{"formula": "FePd5P", "sg": "P4/mmm", "xc": "r²SCAN with spin–orbit coupling", "magneto-crystalline anisotropy energy density K_MCA [MJ/m³]": -0.014, "magneto-crystalline anisotropy energy E_MCA [meV per magnetic atom]": -0.0087}
{"formula": "FeBON", "sg": "P4/nmm", "xc": "r²SCAN with spin–orbit coupling", "magneto-crystalline anisotropy energy density K_MCA [MJ/m³]": -1.14, "magneto-crystalline anisotropy energy E_MCA [meV per magnetic atom]": -0.24}
{"formula": "ScCoSn", "sg": "P-62m", "xc": "r²SCAN with spin–orbit coupling", "magneto-crystalline anisotropy energy density K_MCA [MJ/m³]": 0.058, "magneto-crystalline anisotropy energy E_MCA [meV per magnetic atom]": 0.019}
{"formula": "Ni5RhZn4", "sg": "P4/mmm", "xc": "r²SCAN with spin–orbit coupling", "magneto-crystalline anisotropy energy density K_MCA [MJ/m³]": 0.93, "magneto-crystalline anisotropy energy E_MCA [meV per magnetic atom]": 0.23}